DFT results

LDA run on InGa2P3 in Imm2 finished: E_form = -0.34 eV/atom
PBEsol run on LaBiO3 in R3c, -1% uniaxial strain along [0001] finished: mean transverse strain ε_trans = 0.212 %